SrSnGe2S6 in C2/c by r2SCAN+rVV10 → number of 5s electrons per tin atom in filled states 1.9, occupied Sn 5s band center relative to the valence band maximum -5.01 eV, number of 5p electrons per tin atom in filled states 1.5, number of 4s electrons per germanium atom in filled states 1.2, occupied Ge 4s band center relative to the valence band maximum -10.30 eV, number of 4p electrons per germanium atom in filled states 2.1
tetragonal Pd7InAs2 in I4/mmm by r²SCAN → number of 4s electrons per arsenic atom in filled states 1.6, occupied As 4s band center relative to the Fermi level -12.32 eV, number of 4p electrons per arsenic atom in filled states 3.5, occupied As 4p band center relative to the Fermi level -4.96 eV
orthorhombic BiNpCl2F6 in Pmmn by r2SCAN+rVV10 → number of 5f electrons per neptunium atom in filled states 3.5, occupied Np 5f band center relative to the valence band maximum -1.89 eV, number of 3p electrons per chlorine atom in filled states 5.4, occupied Cl 3p band center relative to the valence band maximum -0.82 eV, number of 2p electrons per fluorine atom in filled states 5.4, occupied F 2p band center relative to the valence band maximum -3.87 eV
Tl2PuSe3 in C2/m by r2SCAN+rVV10 → number of 4p electrons per selenium atom in filled states 4.4, occupied Se 4p band center relative to the valence band maximum -2.11 eV
monoclinic TiAsTe4 in C2/m by r2SCAN+rVV10 → number of 5s electrons per tellurium atom in filled states 1.9, occupied Te 5s band center relative to the Fermi level -10.84 eV, number of 5p electrons per tellurium atom in filled states 4.2, occupied Te 5p band center relative to the Fermi level -2.46 eV
hexagonal Y3PdGa3Si2 in P-62m by r²SCAN → number of 4p electrons per gallium atom in filled states 2.2, occupied Ga 4p band center relative to the Fermi level -3.61 eV, number of 3p electrons per silicon atom in filled states 2.9, occupied Si 3p band center relative to the Fermi level -3.16 eV
triclinic C12H12Cl4N2O2Pu in P-1 by r2SCAN+rVV10 → number of 5f electrons per plutonium atom in filled states 4.9, occupied Pu 5f band center relative to the valence band maximum -1.69 eV, number of 2p electrons per carbon atom in filled states 2.7, occupied C 2p band center relative to the valence band maximum -4.83 eV, number of 2p electrons per oxygen atom in filled states 4.1, occupied O 2p band center relative to the valence band maximum -3.33 eV
Ba3RhGa3 in C2/m by r²SCAN → number of 4p electrons per gallium atom in filled states 2.5, occupied Ga 4p band center relative to the Fermi level -1.68 eV
triclinic C13H12O2 in P-1 by r2SCAN+rVV10 → number of 2p electrons per carbon atom in filled states 2.8, occupied C 2p band center relative to the valence band maximum -4.81 eV, number of 1s electrons per hydrogen atom in filled states 0.7, occupied H 1s band center relative to the valence band maximum -5.55 eV, number of 2p electrons per oxygen atom in filled states 4.7, occupied O 2p band center relative to the valence band maximum -3.56 eV
orthorhombic RhSn3 in Cmce by r²SCAN → number of 4d electrons per rhodium atom in filled states 8.5, occupied Rh 4d band center relative to the Fermi level -2.71 eV, number of 5s electrons per tin atom in filled states 1.5, occupied Sn 5s band center relative to the Fermi level -7.12 eV, number of 5p electrons per tin atom in filled states 2.4, occupied Sn 5p band center relative to the Fermi level -3.44 eV
monoclinic Mg2Ag5Ga2 in C2/c by r²SCAN → number of 4d electrons per silver atom in filled states 9.8, occupied Ag 4d band center relative to the Fermi level -5.27 eV, number of 4s electrons per gallium atom in filled states 1.5, occupied Ga 4s band center relative to the Fermi level -6.44 eV, number of 4p electrons per gallium atom in filled states 2.9, occupied Ga 4p band center relative to the Fermi level -3.21 eV
hexagonal NbRuGa in P63/mmc by r²SCAN → number of 4p electrons per gallium atom in filled states 2.2, occupied Ga 4p band center relative to the Fermi level -3.21 eV
MgHfZr2N4 in P2/m by r²SCAN → number of 5d electrons per hafnium atom in filled states 2.3, occupied Hf 5d band center relative to the Fermi level -4.77 eV, number of 4d electrons per zirconium atom in filled states 2.4, occupied Zr 4d band center relative to the Fermi level -4.43 eV, number of 2p electrons per nitrogen atom in filled states 4.3, occupied N 2p band center relative to the Fermi level -4.89 eV
orthorhombic CaRhIn4 in Cmcm by r²SCAN → number of 4d electrons per rhodium atom in filled states 8.5, occupied Rh 4d band center relative to the Fermi level -2.21 eV, number of 5s electrons per indium atom in filled states 1.2, occupied In 5s band center relative to the Fermi level -5.48 eV, number of 5p electrons per indium atom in filled states 2.1, occupied In 5p band center relative to the Fermi level -2.93 eV
hexagonal Y6GaSb2 in P-62m by r2SCAN+rVV10 → number of 5s electrons per antimony atom in filled states 1.5, occupied Sb 5s band center relative to the Fermi level -10.09 eV, number of 5p electrons per antimony atom in filled states 3.8, occupied Sb 5p band center relative to the Fermi level -3.35 eV
triclinic K3In(IO3)6 in P-1 by r²SCAN → number of 3p electrons per potassium atom in filled states 6.0, occupied K 3p band center relative to the valence band maximum -10.92 eV, number of 5s electrons per indium atom in filled states 0.5, occupied In 5s band center relative to the valence band maximum -5.50 eV, number of 5p electrons per indium atom in filled states 0.8, occupied In 5p band center relative to the valence band maximum -3.95 eV
tetragonal Mn3Ni12In in P4/mmm by r²SCAN → number of 3d electrons per manganese atom in filled states 5.7, occupied Mn 3d band center relative to the Fermi level -2.54 eV, number of 3d electrons per nickel atom in filled states 8.8, occupied Ni 3d band center relative to the Fermi level -2.02 eV, number of 5s electrons per indium atom in filled states 1.3, occupied In 5s band center relative to the Fermi level -6.81 eV
monoclinic MgCdSe2 in Cm by r2SCAN+rVV10 → number of 4d electrons per cadmium atom in filled states 10, occupied Cd 4d band center relative to the valence band maximum -7.53 eV, number of 4p electrons per selenium atom in filled states 5.3, occupied Se 4p band center relative to the valence band maximum -1.72 eV
monoclinic Sr2GdTaO6 in C2/m by r²SCAN → number of 5d electrons per gadolinium atom in filled states 1.3, occupied Gd 5d band center relative to the valence band maximum -2.46 eV, number of 4f electrons per gadolinium atom in filled states 7.1, occupied Gd 4f band center relative to the valence band maximum -1.73 eV, number of 5d electrons per tantalum atom in filled states 2.3, occupied Ta 5d band center relative to the valence band maximum -3.37 eV
rhombohedral BaCo(PO4)2 in R-3 by r2SCAN+U → number of 5p electrons per barium atom in filled states 6.0, occupied Ba 5p band center relative to the valence band maximum -10.14 eV, number of 3d electrons per cobalt atom in filled states 6.9, occupied Co 3d band center relative to the valence band maximum -3.66 eV, number of 3p electrons per phosphorus atom in filled states 1.0, occupied P 3p band center relative to the valence band maximum -4.91 eV
orthorhombic La3MgCu3 in Cmcm by r²SCAN → number of 5d electrons per lanthanum atom in filled states 2.5, occupied La 5d band center relative to the Fermi level -1.66 eV, number of 4f electrons per lanthanum atom in filled states 0.1, occupied La 4f band center relative to the Fermi level -1.45 eV, number of 3d electrons per copper atom in filled states 9.7, occupied Cu 3d band center relative to the Fermi level -3.18 eV
monoclinic Ni3Sb2Se2 in C2/m by r²SCAN → number of 4p electrons per selenium atom in filled states 4.5, occupied Se 4p band center relative to the Fermi level -4.19 eV
triclinic Au8InSb4 in P-1 by r²SCAN → number of 5s electrons per antimony atom in filled states 1.8, occupied Sb 5s band center relative to the Fermi level -9.31 eV, number of 5p electrons per antimony atom in filled states 3.4, occupied Sb 5p band center relative to the Fermi level -3.42 eV
monoclinic La3Os2O10 in C2/m by r²SCAN → number of 2p electrons per oxygen atom in filled states 4.8, occupied O 2p band center relative to the valence band maximum -3.57 eV